{"compound": "lithium zinc vanadate", "space_group": "Imma", "method": "r²SCAN + spin-orbit coupling", "valence-band spin-splitting energy [meV]": 0.00, "valence-band spin-splitting constant [eV Å]": 0.00, "CB spin splitting [meV]": 0.00, "coefficient α of the linear-in-k spin splitting in the conduction band [eV Å]": 0.00}
{"compound": "K3VO3Se", "space_group": "P21/m", "method": "r²SCAN + spin-orbit coupling", "valence-band spin-splitting energy [meV]": 0.00, "valence-band spin-splitting constant [eV Å]": 0.00, "CB spin splitting [meV]": 0.00, "coefficient α of the linear-in-k spin splitting in the conduction band [eV Å]": 0.00}
{"compound": "ScInF₆", "space_group": "R3̄", "method": "r²SCAN + spin-orbit coupling", "valence-band spin-splitting energy [meV]": 0.00, "valence-band spin-splitting constant [eV Å]": 0.00, "CB spin splitting [meV]": 0.00, "coefficient α of the linear-in-k spin splitting in the conduction band [eV Å]": 0.00}
{"compound": "stannic pyrophosphate", "space_group": "P2₁/c", "method": "r²SCAN + spin-orbit coupling", "valence-band spin-splitting energy [meV]": 0.00, "valence-band spin-splitting constant [eV Å]": 0.00, "CB spin splitting [meV]": 0.00, "coefficient α of the linear-in-k spin splitting in the conduction band [eV Å]": 0.00}
{"compound": "C12H18BrNO3", "space_group": "P21", "method": "r²SCAN + spin-orbit coupling", "valence-band spin-splitting energy [meV]": 11, "valence-band spin-splitting constant [eV Å]": 0.10, "CB spin splitting [meV]": 0.00, "coefficient α of the linear-in-k spin splitting in the conduction band [eV Å]": 0.12}
{"compound": "Co₃InSnS₂", "space_group": "R3̄m", "method": "r²SCAN + spin-orbit coupling", "valence-band spin-splitting energy [meV]": 0.00, "valence-band spin-splitting constant [eV Å]": 0.00, "CB spin splitting [meV]": 0.00, "coefficient α of the linear-in-k spin splitting in the conduction band [eV Å]": 0.00}
{"compound": "Cs₂SnSb₂", "space_group": "Ibam", "method": "r²SCAN + spin-orbit coupling", "valence-band spin-splitting energy [meV]": 0.00, "valence-band spin-splitting constant [eV Å]": 0.00, "CB spin splitting [meV]": 0.00, "coefficient α of the linear-in-k spin splitting in the conduction band [eV Å]": 0.00}
{"compound": "YCuHfS₄", "space_group": "Imma", "method": "r²SCAN + spin-orbit coupling", "valence-band spin-splitting energy [meV]": 0.00, "valence-band spin-splitting constant [eV Å]": 0.00, "CB spin splitting [meV]": 0.00, "coefficient α of the linear-in-k spin splitting in the conduction band [eV Å]": 0.00}
{"compound": "RbK(OH)Cl", "space_group": "P2₁/m", "method": "r²SCAN + spin-orbit coupling", "valence-band spin-splitting energy [meV]": 0.00, "valence-band spin-splitting constant [eV Å]": 0.00, "CB spin splitting [meV]": 0.00, "coefficient α of the linear-in-k spin splitting in the conduction band [eV Å]": 0.00}
{"compound": "K2PaF7", "space_group": "C2/c", "method": "r²SCAN + spin-orbit coupling", "valence-band spin-splitting energy [meV]": 0.00, "valence-band spin-splitting constant [eV Å]": 0.00, "CB spin splitting [meV]": 0.00, "coefficient α of the linear-in-k spin splitting in the conduction band [eV Å]": 0.00}
{"compound": "BaCa₂MgSi₂O₈", "space_group": "P3̄", "method": "r²SCAN + spin-orbit coupling", "valence-band spin-splitting energy [meV]": 0.00, "valence-band spin-splitting constant [eV Å]": 0.00, "CB spin splitting [meV]": 0.00, "coefficient α of the linear-in-k spin splitting in the conduction band [eV Å]": 0.00}
{"compound": "CaAgAs", "space_group": "P4/nmm", "method": "r²SCAN + spin-orbit coupling", "valence-band spin-splitting energy [meV]": 0.00, "valence-band spin-splitting constant [eV Å]": 0.00, "CB spin splitting [meV]": 0.00, "coefficient α of the linear-in-k spin splitting in the conduction band [eV Å]": 0.00}